Computed values

At the r2SCAN+rVV10 level, imidazole adsorbed on bare β-Mo2N(001) (coverage 0.69 × 10¹⁴ cm⁻², molecular state) (remark: the surface is metastable, as it has a lower form) shows a deformation energy of the surface of 0.60 eV, a deformation energy of the adsorbate of 1.97 eV, an interaction energy of the deformed adsorbate and surface of -4.84 eV and a nonlocal dispersion term of the adsorption energy of -0.54 eV.
According to HSE06-D3(BJ)//r2SCAN+rVV10 with a ωB97M-V cluster correction, the etch step (*O)2SiF2 + H2O(g) → (*O)SiF2(OH) + *OH (H2O breaking the Si-O back bond) on amorphous SiO2 with 4.1 F per nm² (at the Si that starts bonded to F at 1.56, F at 1.58, O at 1.60 and O at 1.61 Å, whose 1.61 Å bond breaks, 1.45 nm² cell) (remark: not checked against measurements; one patch of a glass that a learned potential made; one site of one small amorphous model; the surface is metastable, as it has a lower form) has an adsorption energy before reaction (negative if bound) of -0.30 eV and a reaction energy (from the separated reactants to the product) of -0.05 eV.
According to PBEsol ΔSCF on r2SCAN+rVV10 geometries, a surface Ni atom (bonded to H, 6 Al and 4 Ni; 0.1 Å below the adsorbate-free surface's top heavy atom; one of 2 alike) beside adsorbed atomic H on bare NiAl(110) (coverage 1.08 per nm²) (remark: its lab check passed, but had no case like this) has a core-level Ni 2p3/2 binding energy (from the Fermi level, calibrated to one measured line) of 852.72 eV and a core-level Ni 2p3/2 binding-energy shift (relative to the substrate's own line) of -0.15 eV.
At the PBEsol ΔSCF on r2SCAN+rVV10 geometries level, a C atom (bonded to 2 H and 2 C; one of 2 alike) of intact adsorbed BuOH on bare TiN(100) (coverage 0.86 per nm²) (remark: its lab check passed, but had no case like this; the hole is probably overscreened in this small cell) shows a core-level C 1s binding energy (from the Fermi level, calibrated to one measured line) of 286.35 eV.
According to r2SCAN-D4/SMD//B3LYP-D4, aqueous-phase rupture of the Ti–N linkage in Ti(OH)3-NH2, a molecular model of surface-oxidised titanium nitride, by H2O2 whose O–O bond stays unbroken (explicit solvation by 3 further H2O, 1 mol dm⁻³ etchant, mechanism in which the metal first coordinates the new ligand) (remark: this method missed its lab check; the metal has fewer neighbors than in many solids, so may react far more easily than its film; the metal may hold too few waters; ωB97M-V's barriers on metals are below measured ones) has a Gibbs energy barrier at 25 °C (largest rise from the reactants or any minimum reached first) of 50.6 kJ/mol and a log10 of the Eyring rate per bond in s⁻¹ (25 °C, 1 mol/L of etchant) of 3.9.
According to r2SCAN+rVV10, atomic F adsorbed on θ-TaN(0001), with a full layer of NH in the places of the next N (coverage 1.12 per nm², reacted: HF (with H from the surface, unbound)) (remark: not checked against measurements; an idealized termination; other products may be lower) has a reactive adsorption energy from the gas (negative if exothermic) of -3.56 eV.
According to HSE06 on r2SCAN geometries, an In atom (neighbours O at 2.06, 2.07, 2.07 and 2.13 Å; nearest metal In at 3.24 Å; 2.23 Å from the defect) at an O vacancy (charge +2; the missing O was bonded to 3 In; nearest metals In at 2.2 Å, In at 2.5 Å, Ga at 2.7 Å, Zn at 2.7 Å and Zn at 2.8 Å) in amorphous In-Ga-Zn oxide (In:Ga:Zn = 2:1:1) (remark: such values missed their lab check, which had only other elements; a learned potential made the glass; includes a lasting rearrangement of the glass) has a quadrupole coupling C_Q of ¹¹⁵In of 238 MHz and a field-gradient asymmetry η of 0.81.
At the HSE06 level, Al-site Nb (Nb_Al) in AlAs (atoms exchanged with reservoirs of the pure elements) (remark: a hybrid suits this metal reservoir poorly; not checked against measurements) shows a formation energy with Fermi level in mid gap of 2.12 eV, a most stable charge with Fermi level in mid gap of 0.00 e, a formation energy with Fermi level at valence band top (charge +2) of 1.29 eV, a formation energy with Fermi level at valence band top (charge +1) of 1.43 eV and a formation energy with Fermi level at valence band top (charge 0) of 2.12 eV.
At the ωB97M-V//ωB97X-D3(BJ) level, the gas-phase reaction between Si(OCH3)4 and atomic H yielding Si(OCH2)(OCH3)3 and H2 by abstraction shows a reaction enthalpy at 298 K of -27.0 kJ/mol, a Gibbs energy of reaction at 100 °C and 1 bar of -39.2 kJ/mol, a Gibbs energy of reaction at 200 °C and 1 bar of -43.0 kJ/mol, a Gibbs energy of reaction at 300 °C and 1 bar of -47.1 kJ/mol and a Gibbs energy of reaction at 400 °C and 1 bar of -51.3 kJ/mol.
At the ωB97M-V//ωB97X-D3(BJ) level, the gas-phase dissociation BH3(NHMe2)⁺ → BH2(NHMe2) + H⁺ (remark: not checked against measurements) shows a dissociation energy at 0 K of 8.98 eV.
At the r2SCAN+rVV10 level, P42/nmc HfO2 containing 4.69% uncompensated V_O per O site (no external stress, supercell composition Hf32O61) (remark: not checked against measurements) shows a shortest edge of the pseudocubic cell of 5.035 Å, a middle edge of the pseudocubic cell of 5.038 Å and a longest edge of the pseudocubic cell of 5.164 Å.
According to HSE06 ΔSCF on r2SCAN geometries, an In atom (with a share of the trapped electrons; neighbours O at 2.07, 2.11, 2.14 and 2.50 Å; nearest metal Ga at 2.78 Å; 1.57 Å from the defect) at an O vacancy (charge 0; the missing O was bonded to 2 In and 1 Ga; nearest metals In at 1.6 Å, Ga at 1.9 Å, In at 2.0 Å, Ga at 3.2 Å and Ga at 3.2 Å) in amorphous In-Ga-Zn-O (In:Ga:Zn = 1:3:2) (remark: not checked against measurements; a learned potential made the glass) has a core-level In 3d binding-energy shift (relative to its element's mean in the defect-free film) of -0.21 eV.
According to LAK on r2SCAN geometries, an H atom (of a hydroxyl; nearest O at 0.982 and 1.92 Å; its O has Ga at 1.84 Å (which has 4 O), Zn at 2.00 Å (4 O)) at interstitial H (charge +1; as a hydroxyl; nearest metals Ga at 2.3 Å, Zn at 2.6 Å, Zn at 2.8 Å, Ga at 3.3 Å and In at 3.5 Å) in low-density amorphous structure of InGaZnO4 at 5.24 grams per cubic centimetre (remark: such values missed their lab check, which had only other elements; a learned potential made the glass) has a quadrupole coupling C_Q of ²H of 0.242 MHz and a field-gradient asymmetry η of 0.11.
According to r2SCAN, an In atom (bonded to 6 O; to 5 O without the defect; 2.85 Å from the defect) at interstitial H (charge -1; as a hydroxyl; nearest metals Zn at 2.5 Å, Zn at 2.6 Å, Zn at 2.6 Å, In at 2.9 Å and In at 2.9 Å) in amorphous In-Ga-Zn-O (In:Ga:Zn = 5:1:3) (remark: not checked against measurements; a learned potential made the glass; metals trap two of the electrons, and in HSE06 such forms are almost never as stable as charge +1; includes a lasting rearrangement of the glass; without the cell's charged background, about 0.2 eV higher per unit of positive charge; with the core hole its sign may differ) has an initial-state In 1s binding-energy shift (relative to its element's mean in the defect-free film) of -0.03 eV and an initial-state In 1s binding-energy shift (relative to the same atom without the defect) of 0.05 eV.
At the HSE06 level, diffusion of interstitial Mn in ZnO (path: the lowest for long-range travel, charge +2) (remark: a rival form or path lies close; the supercell may bias an open shell's anisotropy; not checked against measurements) shows a slope of the migration barrier with tensile biaxial strain in the (001) plane of -18 meV/%, a slope of the migration barrier with tensile strain under uniaxial stress along [100] (minimum over orientations) of -41 meV/% and a slope of the migration barrier with tensile strain under uniaxial stress along [100] (maximum over orientations) of 16 meV/%.
According to ωB97M-V//ωB97X-D3(BJ), the gas-phase dissociation GeCl3(NCO)⁻ → GeCl3 + NCO⁻ (remark: not checked against measurements) has a dissociation energy at 0 K of 2.30 eV.
According to RPBE//rev-vdW-DF2, AlH3(N(CH3)3) adsorbed on Al-terminated θ-CuAl2(001) precovered with 2.2 acac per nm² (1.83 nm² cell, acac: acetylacetonate) (remark: the same calculation in rev-vdW-DF2 missed its lab check on clean surfaces; the surface itself rearranges; the layer rearranges into a higher form than its reference, and a lower one may exist; the layer has a lower arrangement that the search missed; the clean surface's cell may differ in width) has a change in adsorption energy from the clean surface (positive if weaker) of 1.53 eV.
According to rev-vdW-DF2, an ordered monolayer of the thiol C4H10S (R-SH → RS* + ½ H2, R = butyl) on pristine (100) facet of Cu (remark: this kind of calculation missed its lab check; without the metal adatoms that real thiolates bind) has a packing density with the lowest energy per molecule (out of 3.94, 4.51 and 5.26) of 3.94 molecules/nm².
At the rev-vdW-DF2//r2SCAN+rVV10 level, the reaction HfCp(NMe2)3 → C11H22HfN3* + H* (by C-H scission; HfCp(NMe2)3 = (cyclopentadienyl)tris(dimethylamido)hafnium) at a full inhibitor layer of iodoethane (bound by EtI → C2H4* + I* + ½ H2; 2.7 per nm²) on clean (110) surface of tungsten (surface cell area 1.48 nm²) (remark: not checked against measurements; a product has no bond to the surface, and might desorb; the inhibitors move aside, over an unknown barrier) shows a reaction energy (from the separated reactants to the adsorbed products) of -0.20 eV.
At the rev-vdW-DF2 level, SiCl4 on Co(0001) (remark: this method missed its lab check) shows an adsorption energy (negative if bound) of -0.43 eV and a formation energy (against HCl(g), SiH4(g) and H2(g)) of -3.58 eV.
According to ωB97X-D3(BJ), the gas-phase reaction H2O + Si(NH2)4 → NH3 + Si(OH)(NH2)3 (second reactant: a molecular model of an amino group; surface modeled: silicon nitride) has a H-N distance (new bond in the first product) of 1.01 Å, a H-N Mayer bond order (new bond in the first product) of 1.00, a Si-O distance (new bond in the second product) of 1.65 Å, a Si-O Mayer bond order (new bond in the second product) of 1.21 and a Hirshfeld charge on the Si in the second product of 0.48 e.
According to a collision-limit estimate on CCSD(T)//PBE0-D3(BJ), the gas-phase reaction AlMeCl2(thf) → AlMeCl2 + THF (thf: tetrahydrofuran) (remark: not checked against measurements) has a log10 of an upper bound on the high-pressure rate constant in s⁻¹ (200 °C) of 4.0, a log10 of an upper bound on the high-pressure rate constant in s⁻¹ (300 °C) of 6.6 and a log10 of an upper bound on the high-pressure rate constant in s⁻¹ (400 °C) of 8.3.
At the PBE0-D3(BJ)//ωB97X-D3(BJ) level, gaseous Mo(CH2SiH2CH2SiH2N(CH3)2)(N(CH3)2)3 shows an energy of the triplet relative to the singlet of 6.9 kJ/mol.
According to r2SCAN, an In atom (bonded to 5 O; 3.14 Å from the defect) at interstitial H (charge -1; as H on metal; nearest metals In at 1.9 Å, In at 2.0 Å, In at 2.9 Å, In at 3.1 Å and In at 3.1 Å) in am-In2O3 (remark: not checked against measurements; a learned potential made the glass; usually not the lowest form at this charge; without the cell's charged background, about 0.2 eV higher per unit of positive charge; with the core hole its sign may differ) has an initial-state In 1s binding-energy shift (relative to its element's mean in the defect-free film) of 0.20 eV and an initial-state In 1s binding-energy shift (relative to the same atom without the defect) of 0.14 eV.
At the scalar-relativistic r2SCAN level, an isolated pair of neutral Ni and Sn atoms (lowest electronic state found, positive if the Sn end is positive) shows a dipole moment (1.3 Å apart) of -0.57 D, a dipole moment (1.4 Å apart) of 0.50 D, a dipole moment (1.5 Å apart) of 0.24 D, a dipole moment (1.6 Å apart) of -0.03 D, a dipole moment (1.8 Å apart) of -0.32 D and a dipole moment (2 Å apart) of -0.40 D.
According to LC-ωPBE-D3(BJ)/SMD//B3LYP-D4, the breaking of the Si–O bond by an aqueous F⁻ ion in a SiF3-OSi(NH2)3 cluster representing silicon oxynitride (plus 3 explicit H2O, etchant conc. 1 M, proceeding associatively on a path other than the lowest found) (remark: this method missed its lab check; rough, as a constrained structure stands in for a saddle) has a Gibbs energy barrier at 25 °C (largest rise from the reactants or any minimum reached first) of 57.4 kJ/mol.
According to PBEsol, ZrO2 (polar orthorhombic Pca2₁) doped with Er on 6.25% of the cation sublattice and charge-balanced by vacancies on 1.56% of O sites ((111)-oriented film, ε = +2% (biaxial), one Zr30Er2O63 special quasirandom structure, monodomain, x1 along the long cell axis, x3 along P referenced to fluorite) (remark: not checked against measurements) has an elastic constant C44 of 69 GPa, an elastic constant C55 of 48 GPa and an elastic constant C66 of 84 GPa.
At the RPBE//PBE0-D3(BJ) level, the gas-phase reaction Ti(CH3)2Cp2 → Ti(CH2)Cp2 + CH4 (remark: the same calculation in ωB97M-V missed its lab check on main-group barriers) shows an activation enthalpy at 298 K (one step) of 112.2 kJ/mol.
According to LDA on r2SCAN+rVV10 geometries, a free-standing (0001) film of 2 cation layers cut from wurtzite (P63mc) GaN (2×2 cell, with 3 × (F⁻ added on the positive face and H⁺ added on the negative face) per 35 Å² cell) (remark: not checked against measurements; sensitive to the arrangement of H) has a vacuum level at the polarization's positive face minus that at its negative face of 3.06 eV.
At the a collision-limit estimate on ωB97M(2)//PBE0-D3(BJ) with Lindemann falloff level, the gas-phase reaction CoH(PF3)4 → CoH(PF3)3 + PF3 (remark: not checked against measurements) shows a log10 of an upper bound on the rate constant in s⁻¹ (300 °C, in 100 Pa of N2) of -1.1.
According to harmonic transition-state theory on RPBE//rev-vdW-DF2, RuH2(PF3)3(a) → RuH2(PF3)2(a) + PF3(a) at the Al-terminated RuAl(100) surface (remark: an adsorbate has partly split) has a log10 of the backward rate constant in s⁻¹ (300 °C, per site at unit coverages) of -12.3.
According to BEEF-vdW on rescaled rev-vdW-DF2 geometries, one substitutional nitrogen atom on the molybdenum sublattice 4.6 Å below the hexagonal MoSi2(10-11) surface terminated by silicon (N moves off-site on relaxation) (remark: the same calculation in rev-vdW-DF2 missed its lab check on pure metals) has a substitution energy (N taken from gaseous NH3 minus 3/2 H2, Mo returned to solid Mo) of 4.68 eV.